Calculated properties

PbSrSTe (space group R3m) by PBEsol -> conduction-band effective mass 0.20 m₀
orthorhombic CH3GeNO (space group Pnma) by r²SCAN+D3(BJ) -> conduction-band effective mass 1.22 m₀
beta-quartz-type aluminum orthophosphate, -2% isotropic strain within the (0001) plane by r2SCAN -> conduction-band effective mass 0.54 m₀
tetragonal AuBGeS4 (space group I-4), same cell size and shape as AgBGeS4 by PBEsol (remark: doubtful) -> conduction-band effective mass 0.24 m₀
rhombohedral MgAl2GeO6 (space group R3), same cell size and shape as MgAl2SnO6 by HSE06 -> conduction-band effective mass 0.36 m₀
triclinic C8H14O4 (space group P1), under 0.5 GPa pressure by PBEsol+D3 (remark: doubtful) -> conduction-band effective mass 5.93 m₀
orthorhombic K2SI3Br3 (space group Fmm2) by WC -> conduction-band effective mass 0.25 m₀
tetragonal Cs2N3I (space group P4/mbm), same cell size and shape as Cs2N3Br by r2SCAN -> conduction-band effective mass 0.60 m₀
monoclinic C7H5BrO2 (space group P2_1) by LDA -> conduction-band effective mass 4.12 m₀
trigonal TlAgPtF6 (space group P312) by HSE06 -> conduction-band effective mass 1.42 m₀
Sn2GeSe6 (space group R-3) by r2SCAN -> conduction-band effective mass 0.33 m₀
rhombohedral CdPbF6 (space group R-3) by r2SCAN -> conduction-band effective mass 0.39 m₀
tetragonal Sc2S2Te (space group I4/mmm) by r²SCAN-L (remark: doubtful) -> conduction-band effective mass 0.30 m₀
In5GaSe6 (space group Cm) by LDA -> conduction-band effective mass 0.07 m₀
tetragonal HgI (mercury(I) iodide) (space group I4/mmm) by LDA -> conduction-band effective mass 0.20 m₀
trigonal SrZrSO6 (space group P312) by r2SCAN -> conduction-band effective mass 0.62 m₀